Computed values

NaRb2SbI6 (space group P4/mmm), fixed Rb2AgSbI6 cell
functional: DFT-PBEsol
mean distance to the nearest neighbour: 3.092 Å
mean distance from the Na site to its 6 nearest neighbours: 2.996 Å

inverse perovskite SnCa3O, +6.75% shear, axes [001] and [110]
functional: DFT-r2SCAN
mean distance to the nearest neighbour: 2.598 Å
shortest distance from Ca to its first shell of neighbours: 2.414 Å
longest distance from Ca to its first shell of neighbours: 2.415 Å

FeMnSSe (space group R3m), on the lattice of MgMnSSe
functional: DFT-PBEsol
mean distance to the nearest neighbour: 2.585 Å
mean distance from the Fe site to its 6 nearest neighbours: 2.613 Å

Ni3PtSi4 (space group Pm), +2.25% shear strain between [100] and [010]
functional: DFT-PBE
mean distance to the nearest neighbour: 2.317 Å
shortest distance from Si to its first shell of neighbours: 2.261 Å
longest distance from Si to its first shell of neighbours: 2.805 Å

A15 vanadium-gallium (space group Pm-3n), +2.25% shear, axes [110] and [001]
functional: DFT-PBEsol
mean distance to the nearest neighbour: 2.430 Å
shortest distance from V to its first shell of neighbours: 2.361 Å
longest distance from V to its first shell of neighbours: 2.957 Å

Al5CuCo (space group Cm), +1% equibiaxial strain in (010), other strain components zero
functional: DFT-PBEsol
mean distance to the nearest neighbour: 2.542 Å
shortest distance from Al to its first shell of neighbours: 2.473 Å
longest distance from Al to its first shell of neighbours: 3.113 Å

Sn3ZrS8 (space group P-3m1), fixed ZrSn3Se8 cell
functional: rVV10
mean distance to the nearest neighbour: 2.668 Å
mean distance from the S site to its 3 nearest neighbours: 2.668 Å

Ni2PdCoGe4 (space group Pm), fixed PtPdNi2Ge4 cell
functional: DFT (LDA)
mean distance to the nearest neighbour: 2.374 Å
mean distance from the Co site to its 10 nearest neighbours: 2.597 Å

zinc metasilicate (space group R-3), fixed ZnGeO3 cell
functional: DFT-PBE
mean distance to the nearest neighbour: 1.896 Å
mean distance from the Si site to its 6 nearest neighbours: 1.865 Å

InGaO3 (space group R-3), -2.4% uniaxial strain along [1-100], other dimensions held
functional: DFT-PBE
mean distance to the nearest neighbour: 1.988 Å
shortest distance from O to its first shell of neighbours: 1.955 Å
longest distance from O to its first shell of neighbours: 2.299 Å

VTi3O8 (space group C2/m), +5.4% shear, axes [010] and [100]
functional: DFT-PBE
mean distance to the nearest neighbour: 1.930 Å
shortest distance from V to its first shell of neighbours: 1.896 Å
longest distance from V to its first shell of neighbours: 1.965 Å

Zr2HfSe6 (space group C2/m), +2.4% [100] uniaxial strain, lateral dimensions fixed
functional: PBE+D3(BJ)
mean distance to the nearest neighbour: 2.683 Å
shortest distance from Hf to its first shell of neighbours: 2.672 Å
longest distance from Hf to its first shell of neighbours: 2.684 Å